DFT results

## Sn₃PtSe₄S₄ (space group P-3m1, No. 164)
r²SCAN+rVV10 results
average volume per atom: 23.6 Å³/atom

## HgSb₂ (space group P-3m1, No. 164), (01-11) slab
r²SCAN+rVV10 results
remark: perhaps lowered by a distortion
surface energy per unit area: 0.43 J m⁻²